First-principles data

PBEsol gives ZrSiC2 in P3m1 (on the lattice of TaSiC2) a mean nearest-neighbor separation of 1.940 angstrom and a ⟨d⟩ from the Zr site to its 4 NNs of 2.088 angstrom.
PBEsol predicts that Heusler MnFe2Al in Fm-3m (on the lattice of MnFe2Si) has a mean nearest-neighbor separation of 2.391 angstrom and a ⟨d⟩ from the Al site to its 8 NNs of 2.391 angstrom.